crystal, symmetry, case, functional, result
Rh3Te2, Cmcm, -, r²SCAN+rVV10, bulk elastic modulus 169 GPa
scandium iridium oxide (Sc3IrO6), "R-3, rhombohedral", -, an optimally tuned hybrid with spin-orbit coupling, calculated band gap 4.0 eV
HfZrTc2 intermetallic, "Fm-3m, cubic", (211) surface, r²SCAN+rVV10, surface energy per unit area 2.9 J/m²
CaTiTeO6, "P312, trigonal", -, HSEsol, volume per atom 13 Å³/atom
calcium palladium arsenide (Ca2Pd4As3), "P-62m, hexagonal", -, r2SCAN, formation enthalpy -0.9 eV atom⁻¹
Gd4Te7, P2, -, r2SCAN, bulk elastic modulus 55 GPa
Sc2GeN, "P63/mmc, hexagonal", -, "r²SCAN, harmonic", "lowest zone-centre optical mode frequency calculated with r2SCAN (negative if imaginary) 91 cm⁻¹; max. phonon frequency at q = 0 (r2SCAN, without NAC) 473 cm⁻¹; lowest phonon frequency at cell-doubling wave vectors from r2SCAN (negative values denote imaginary modes) 53 cm⁻¹; r2SCAN most negative phonon frequency (0 if no imaginary modes) 0 cm⁻¹; ω_max (r2SCAN) 517 cm⁻¹; first moment of the normalized r2SCAN phonon density of states 277 cm⁻¹"
Ca5Ge3O11, "P-1, triclinic", -, r2SCAN, formation enthalpy -2.7 eV atom⁻¹
Bi2Sn3Se6, R-3m, "scheme: MBD-FI, parts: layers", HSE06 without dispersion (on r²SCAN+rVV10's structures), "E_exf (HSE06, no dispersion) -1.3 meV/Å²"
NaBiGeTe3, "P3m1, trigonal", -, HSE06+D3, calculated lowest direct bandgap 1.47 eV; calculated Eg^SOC 0.29 eV; ρ 6.64 g cm⁻³; decomposition energy (negative if stable) 19 meV atom⁻¹
calcium manganese tin oxide (Ca47MnSn16O16), "I4/mmm, tetragonal", -, r2SCAN, bulk elastic modulus 61 GPa
cesium indium chloride (Cs2InCl5), "Pnma, orthorhombic", -, HSE06, calculated lowest direct bandgap 4.29 eV; calculated Eg^SOC 4.28 eV
yttrium indium selenide (YIn7Se20), "Cm, monoclinic", (10-1) surface, r²SCAN+rVV10, surface energy per unit area 0.1 J/m²
L10 PtCd, -, -, r2SCAN, volume per atom 17 Å³/atom
orthorhombic YF3, Pnma, interstitial Li, "the study of a defect (r²SCAN, against HSE06's band edges)", "defect formation energy (DFE) with EF at the center of the band gap, under defect-favoring growth conditions -1.61 eV; Li_i formation energy (EF at midgap, elemental Li reference) -2.03 eV"
MnZr15O32, P1, -, r2SCAN, shear modulus 103 GPa; Young's modulus E 268 GPa